Calculated properties

Calculations on CsTlFe2I8 (P-3) with r2SCAN+U+rVV10 yield a first-neighbor distance r(Fe–I) of 2.55 Å, a first-neighbor distance r(Tl–I) of 3.39 Å and a first-neighbor distance r(Cs–I) of 4.26 Å.
With r²SCAN, we obtain for CaCo3Ga2 (P6/mmm) a first-neighbor distance r(Co–Ga) of 2.50 Å and a first-neighbor distance r(Ca–Ga) of 2.94 Å.